DFT results

[r²SCAN+rVV10] AgGaI2Br2 [P1]: band center ε_5p − E_VBM of occupied I states = -1.61 eV, Br 4p PDOS per atom integrated over occupied states = 5.3, band center ε_4p − E_VBM of occupied Br states = -2.27 eV
[r2SCAN] La3Fe2Al3 [C2/m]: stiffness matrix element C44 = 38.7 GPa, stiffness matrix element C55 = 7.6 GPa, stiffness matrix element C66 = 55.5 GPa, stiffness matrix element C15 = 6.3 GPa, stiffness matrix element C25 = -0.2 GPa, stiffness matrix element C35 = -3.2 GPa
[r2SCAN] Y8Pd2Pt [C2/m]: E_f = -0.56 eV atom⁻¹
[r²SCAN+U+rVV10 shifted to the HSE06 gap] Mn4SiO4(TeO3)Br2 [P21/m]: refractive index nb at 589 nm = 1.98, refractive index at 22° from [001] at a wavelength of 589 nm = 1.99, RI at 589 nm (vibration direction 18° from a) = 2.12